crystal, symmetry, functional, volume [A^3/atom]
W2RuAg, "Cmmm, orthorhombic", SOGGA11, 15.6
Cu3Pt, "I4/mmm, tetragonal", LDA, 12.0